{"formula": "alpha-beryllium oxide", "case": "Ge on the Be site, charge state 0, 1×10²⁰ defects per cm³", "xc": "r²SCAN + T-matrix and Boltzmann transport", "remark": "this method missed its lab check", "in-plane (⊥ c) lattice thermal conductivity at 300 K [W/m-K]": 117, "κ_L ∥ c at 300 K [W/m-K]": 123}
{"formula": "diamond cubic silicon", "sg": "Fd-3m", "case": "complex of Al at a substitutional site and a Fe interstitial, charge 0, spin 3/2, about Cs symmetry, nucleus: Fe with 9 Si at 2.45 to 2.80 Å and 1 Al at 2.46 Å, part of the defect and with the most spin", "xc": "PBEsol on HSE06 geometries", "remark": "transition-metal guests' couplings missed their lab check; the orbital term is left out, and may be large", "isotropic hyperfine constant a of iron-57 [MHz]": -11.3, "iron-57 axial hyperfine constant (A∥ − A_iso)/2 [MHz]": 1.27}
{"formula": "OH-terminated a-MoO3 (4.1 OH/nm²) as a model for molybdenum native oxide", "case": "reaction O-H* + Ru(tmm)(CO)3 → O-Ru(CO)3(tmm·H)* (Ru(tmm)(CO)3 = tricarbonyl(trimethylenemethane)ruthenium) at a full inhibitor layer of (dimethylamino)trimethylsilane (bound by SiMe3(NMe2) + H* → SiC3H9* + C2H7N; 2.7 per nm²), surface cell area 1.46 nm²", "xc": "rev-vdW-DF2//r²SCAN+rVV10", "remark": "not checked against measurements; a surface atom is drawn up, over an unknown barrier; one patch of a glass that a learned potential made", "reaction energy before product desorption, relative to the separated reactants [eV]": 0.18}
{"formula": "CHCHCHCHCHO(a) → CHCHCHCHCO(a) + H(a) on the Rh(111) facet", "xc": "r²SCAN+rVV10//rev-vdW-DF2", "remark": "the same calculation in rev-vdW-DF2 missed its lab check; the slab's lower magnetic state isn't used", "barrier height from the adsorbed reactant to the transition state [eV]": 0.35}
{"formula": "β-silicon nitride", "case": "Pt interstitial, charge -2, atom: Pt with 5 Si at 2.47 to 3.10 Å and 9 N at 2.65 to 2.97 Å, part of the defect", "xc": "PBEsol ΔSCF on r²SCAN geometries", "remark": "such values missed their lab check, which had only other elements; less sure, as charge may have moved towards the hole", "Pt 4f core-level binding energy shift relative to substitutional Pt on the Si site in charge state 0 [eV]": -4.75}
{"formula": "LaF3(0001)", "case": "ligand transfer F* + SiCl(CH3)3 → Cl* + SiF(CH3)3, which hands Cl to a top La atom (originally bonded to 9 F), 1.33 nm² cell", "xc": "transition-state theory on RPBE//r²SCAN+rVV10", "remark": "r2SCAN+rVV10 missed its lab check on barriers", "log10(rate/s⁻¹) per free site, from the gas at 1 Torr and 150 °C": -19.6, "log10(rate/s⁻¹) per free site, from the gas at 1 Torr and 250 °C": -15.9, "log10(rate/s⁻¹) per free site, from the gas at 1 Torr and 350 °C": -13.5}
{"formula": "B2 nickel monoaluminide", "sg": "Pm-3m", "xc": "r²SCAN+rVV10//rev-vdW-DF2", "formation enthalpy at 298 K including harmonic vibrational contributions [eV per atom]": -0.667}
{"formula": "TiI adsorbed on Si/Ti-terminated C54-TiSi2(131) (axes a < b < c)", "xc": "rev-vdW-DF2", "nearest surface Si distance from adsorbate Ti [Å]": 2.35, "shortest Ti(adsorbate)–Ti(surface) bond length [Å]": 2.89, "nearest surface Ti distance from adsorbate I [Å]": 2.85, "adsorbate Ti–I bond length [Å]": 2.82}
{"formula": "Gd,Nb-codoped polar orthorhombic HfO2 (Pca2₁) with 12.5% Gd and 12.5% Nb on the cation sites", "case": "fully relaxed at zero stress, one Hf24Gd4Nb4O64 special quasirandom structure, uniform switching path that exchanges the polar and spacer layers", "xc": "r²SCAN+rVV10", "remark": "this method missed its lab check; real films switch at far lower fields", "intrinsic E_c from the steepest slope of the path (forward) [MV/cm]": 9.2, "E_c,int from the path's maximum slope, backward direction [MV/cm]": 13.1}
{"formula": "gaseous InH3(OH2)", "case": "name: aquatrihydridoindium", "xc": "ωB97X-D3(BJ)", "vibrational zero-point energy [eV]": 1.154, "lowest harmonic vibrational wavenumber [cm^-1]": 115, "harmonic wavenumber of the highest-frequency mode [cm^-1]": 3925}
{"formula": "the gas-phase reaction Ga(SiH3)Cl2 → GaCl2 + SiH3", "xc": "a collision-limit estimate on CCSD(T)//PBE0-D3(BJ)", "remark": "not checked against measurements", "upper bound on log10(k∞/s⁻¹) at 200 °C": -14.7, "upper bound on log10(k∞/s⁻¹) at 300 °C": -9.1, "upper bound on log10(k∞/s⁻¹) at 400 °C": -5.2}
{"formula": "vacancy-compensated Zn-doped ZrO2 (monoclinic, P21/c) with 6.25% Zn on cation sites and 3.12% vacancies on O sites", "case": "unstressed, disorder represented by a single Zr30Zn2O62 quasirandom cell", "xc": "LDA", "average clamped static dielectric constant": 19.0, "ε_min^S (static, smallest principal value)": 16.0, "intermediate principal clamped static permittivity ε^S": 19.8, "maximum principal static dielectric constant, strain-clamped": 21.0}
{"formula": "SiH2(NEt2)2 adsorbed on 4H-SiC(0001), with one OH on each top Si atom", "case": "molecular adsorption, coverage 0.56 nm⁻²", "xc": "HSE06-D3//r²SCAN+rVV10", "remark": "not checked against measurements; an idealized termination", "adsorption energy (negative if bound) [eV]": -0.65}
{"formula": "bare Ru(0001) surface", "case": "reaction TiCl2* → TiCl* + Cl* (further dissociation; following TiCl4 → TiCl3* + Cl* and then TiCl3* → TiCl2* + Cl*; the grafted Ti is bonded to four Ru of the surface), 1.01 nm² supercell", "xc": "r²SCAN+rVV10", "ZPE contribution to the activation energy [eV]": -0.01, "ZPE contribution to the reaction energy ΔE [eV]": -0.01}
{"formula": "bare amorphous InGaZnO4", "case": "etch step *In + *OH + HBr(g) → *In-Br + H2O(g) (HBr turning OH into H2O, with its Br going to In; once the site has reacted with 1 HBr), 1.16 nm² cell", "xc": "ωB97M-V//r²SCAN+rVV10", "remark": "not checked against measurements; one patch of a glass that a learned potential made; other bonds change too; the reference surface relaxed to a lower form", "reaction energy from the separated reactants to the separated products [eV]": -0.30, "energy of the adsorbed products relative to the separated reactants, before desorption [eV]": -1.68, "desorption energy of the product molecule [eV]": 1.38}
{"formula": "w-aluminum nitride", "case": "C interstitial, M_tot = 1 μ_B at q = -1, M_tot = 0 μ_B at q = -2, metastable state at q = -1", "xc": "DD-r²SCAN", "configuration-coordinate difference ΔQ between the q = -1 and q = -2 equilibrium geometries [amu^½ Å]": 1.29, "max. atomic displacement, -1/-2 [Å]": 0.12}
{"formula": "zinc-blende SiGe", "sg": "F-43m", "case": "interstitial F next to interstitial O, an ordered alloy, in its lowest form at each charge", "xc": "DD-r²SCAN", "remark": "not checked against measurements", "transition level ε(+/-) measured from the VBM [eV]": 0.37, "pressure derivative of the (+1/-1) level position above the valence-band maximum [meV/GPa]": -23, "d[E_C − ε(+1/-1)]/dP [meV/GPa]": 7}
{"formula": "SrF2(111)", "case": "reaction Sr(CH3)* + F* + Al(CH3)3(g) → Sr(CH3)2* + AlF(CH3)2(g) at a top Sr atom (originally bonded to 7 F), 1.29 nm² cell", "xc": "HSE06-D3(BJ)//r²SCAN+rVV10", "remark": "not checked against measurements", "ΔE of ligand uptake [eV]": 1.03}
{"formula": "isolated neutral Sc–Rb atom pair", "case": "ΔE = E_pair − ΣE_atom, lowest electronic state identified", "xc": "scalar-relativistic CCSD(T)", "remark": "not checked against measurements", "interaction energy ΔE_int at 0.9 Å [eV]": 209.6, "interaction energy ΔE_int at 1 Å [eV]": 138.6, "interaction energy ΔE_int at 1.1 Å [eV]": 94.92, "interaction energy ΔE_int at 1.2 Å [eV]": 65.90, "interaction energy ΔE_int at 1.3 Å [eV]": 46.23, "interaction energy ΔE_int at 1.4 Å [eV]": 32.77}
{"formula": "gas-phase reaction RhF6 + N2H4 → Rh(NH2NH)F5 + HF", "xc": "ωB97X-D3(BJ)", "bond length r(Rh–F) (reactant 1, reacting bond) [Å]": 1.81, "first-reactant Mayer bond order for the Rh–F bond that undergoes reaction": 0.90, "q_Hirshfeld(Rh) in the first reactant [e]": 1.05, "second reactant's reacting H–N bond length [Å]": 1.02, "MBO(H–N) for the reacting bond in the second reactant": 0.99}
{"formula": "CHCCHCHCHO(a) → CHCCHCHCO(a) + H(a) on the Mo(110) facet", "xc": "RPBE//rev-vdW-DF2", "remark": "not checked against measurements", "ΔE of reaction with adsorbates at infinite separation [eV]": -0.61}
{"formula": "zinc-blende indium phosphide", "sg": "F-43m", "case": "Nb on the In site", "xc": "DD-RSH-CAM", "remark": "a charge may not be stable", "highest stable charge state [e]": 2}
{"formula": "gallium nitride", "sg": "P63mc", "case": "wurtzite phase, under uniaxial tensile stress in the [10-10] direction", "xc": "r2SCAN", "effective elastic modulus of the slowest sound wave at tensile strain ε = 17.5% [GPa]": 43.0}
{"formula": "saddle point for the gas-phase WCl5 + SiHCl3 → W(SiCl3)Cl4 + HCl silylation reaction", "case": "on the S = 1/2 spin surface", "xc": "ωB97X-V", "absolute value of the imaginary frequency [cm^-1]": 862, "r_W–H (extra reactant–reactant bond) [Å]": 1.97, "order of the additional tungsten-hydrogen bond between the two reacting species from Mayer analysis": 0.21, "net charge of the first reactant fragment from Hirshfeld population analysis [e]": 0.02, "sum of atomic spin populations over the first reactant": 0.94}
{"formula": "splitting of chemisorbed SiFN(CH3)2 into adsorbed SiN(CH3)2 and a fluorine adatom on Si-terminated Mo3Si(110)", "xc": "harmonic transition-state theory on rev-vdW-DF2", "remark": "this method missed its lab check on barriers", "log10 k_f(200 °C) in s⁻¹": 5.0, "log10 k_f(300 °C) in s⁻¹": 6.4, "log10 k_f(400 °C) in s⁻¹": 7.4, "log10 of the backward rate constant in site⁻¹ s⁻¹ at 300 °C and unit coverages": 9.1}
{"formula": "clean (100)-oriented TiN surface", "case": "reaction Ru(chd)(CO)3 → Ru(chd)(CO)2* + CO* (Ru(chd)(CO)3 = tricarbonyl(1,3-cyclohexadiene)ruthenium) at a full inhibitor layer of pyridine (bound by pyridine → C5H4N* + ½ H2; 4.5 per nm²), lateral cell area 1.78 nm², under 10 Pa of gas", "xc": "transition-state theory on r²SCAN+rVV10", "remark": "not checked against measurements; a higher saddle may lie on the way; from a constrained structure, not a true saddle; with estimated vibrations", "log10 of the back-reaction rate constant in s⁻¹ at 250 °C": 6.4}
{"formula": "a-InGaZnO (In:Ga:Zn = 2:1:2)", "case": "O atom (bonded to 1 In and 3 Zn; 1.97 Å from the defect) at interstitial H (charge -1; as a hydroxyl; nearest metals Ga at 2.3 Å, In at 2.4 Å, Zn at 2.7 Å, In at 2.7 Å and Zn at 2.8 Å)", "xc": "r2SCAN", "remark": "such values missed their lab check; a learned potential made the glass; it may ionize in a larger cell; metals trap two of the electrons, and in HSE06 such forms are almost never as stable as charge +1", "oxygen-17 quadrupolar coupling C_Q [MHz]": 2.82, "EFG tensor asymmetry": 0.35}
{"formula": "a-InGaZnO (In:Ga:Zn = 2:3:1)", "case": "O atom (bonded to 2 In and 1 Ga; 3.56 Å from the defect) at interstitial H (charge +1; as a hydroxyl; nearest metals Ga at 2.6 Å, In at 2.6 Å, Ga at 2.7 Å, In at 2.8 Å and In at 3.0 Å)", "xc": "LAK on r²SCAN geometries", "remark": "such values missed their lab check; a learned potential made the glass", "oxygen-17 quadrupolar coupling C_Q [MHz]": 4.82}
{"formula": "gas-phase ion-pair formation e⁻ + ZnCl(hmds) → ZnCl⁻ + hmds⁺ (rearranged) + e⁻", "case": "hmds: bis(trimethylsilyl)amido", "xc": "PBE0-D3(BJ)//ωB97X-D3(BJ)", "remark": "not checked against measurements", "reaction threshold energy from thermochemistry at 0 K [eV]": 7.35}
{"formula": "cubic BAs", "sg": "F-43m", "case": "Ru on B's site", "xc": "DD-RSH-CAM", "remark": "unreliable, as a larger cell changes the relaxation energy greatly", "average phonon energy ⟨ħω⟩ for hole trapping at a defect of charge 0 [meV]": 37}
{"formula": "CH* -> C* + H* on Si-terminated CoSi2(111)", "xc": "r²SCAN+rVV10//rev-vdW-DF2", "remark": "not checked against measurements; the surface itself rearranges", "ΔE of reaction with adsorbates at infinite separation [eV]": 0.60}
{"formula": "an isolated pair of neutral O and Re atoms", "case": "lowest electronic state found, head-on collision, by centre-of-mass energy", "xc": "scalar-relativistic Hartree-Fock", "remark": "not checked against measurements; lacks spin-orbit coupling, which matters here", "minimum internuclear distance at a collision energy of 1 eV [Å]": 1.457, "minimum internuclear distance at a collision energy of 3 eV [Å]": 1.397, "minimum internuclear distance at a collision energy of 10 eV [Å]": 1.251, "minimum internuclear distance at a collision energy of 30 eV [Å]": 1.083, "minimum internuclear distance at a collision energy of 100 eV [Å]": 0.871}